Computed values

Task: estimate the MACE-MPA-0 (machine-learned potential) result for ZnFe2CrN [P4/mmm].
Answer: VRH shear modulus G 78.01 GPa, E_Hill 198.4 GPa, C11 263.5 GPa, C12 98.17 GPa, C13 85.82 GPa and C33 240.1 GPa

Q: What does PET-MAD-S 1.6 (machine-learned potential) give for Sn3Se2Te [C2/c]?
A: The VRH shear modulus G is 22.11 GPa, the E_Hill is 56.37 GPa, the ν (Hill average) is 0.275, the polycrystalline longitudinal sound velocity is 3.421 km s⁻¹, the polycrystalline shear wave velocity is 1.906 km s⁻¹ and the Debye characteristic temperature from elastic data is 205.3 K.

Q: What does PBEsol give for ZnHg2BeTe4 [R3m]?
A: The VRH shear modulus G is 18.34 GPa, the E_Hill is 48.62 GPa, the C11 is 69.68 GPa, the C12 is 31.70 GPa, the C13 is 31.71 GPa and the C33 is 91.72 GPa.

Task: estimate the MACE-MPA-0 (machine-learned potential) result for TlHBr2 [I4/mcm].
Answer: VRH shear modulus G 6.07 GPa, E_Hill 16.09 GPa, C11 24.47 GPa, C12 17.72 GPa, C13 10.48 GPa and C33 17.58 GPa

Task: estimate the PBEsol result for ZnCd2MgO4 [R3m].
Answer: VRH shear modulus G 22.93 GPa, E_Hill 64.41 GPa, C11 145.9 GPa, C12 85.94 GPa, C13 88.54 GPa and C33 210.2 GPa

Task: estimate the PET-OMAD-S (machine-learned potential) result for Pb2Sc3 [R-3m].
Answer: VRH shear modulus G 31.81 GPa, E_Hill 79.46 GPa, C11 89.74 GPa, C12 29.78 GPa, C13 36.33 GPa and C33 90.53 GPa

Task: estimate the PET-OMat-S+D3(BJ) (machine-learned potential) result for Zn6Te5S [Cm].
Answer: VRH shear modulus G 15.73 GPa, E_Hill 39.37 GPa, frequency of the highest optical mode at Γ in the computed cell 271.2 1/cm, enthalpy of mixing ΔH_mix from the R-3m end members ZnTe and ZnS 12.37 meV/atom and ν (Hill average) 0.252

Q: What does MACE-MPA-0 (machine-learned potential) give for NbLu2LiO6 [R3]?
A: The VRH shear modulus G is 56.84 GPa, the E_Hill is 141.6 GPa, the C11 is 215.7 GPa, the C12 is 90.78 GPa, the C13 is 46.19 GPa and the C33 is 106.8 GPa.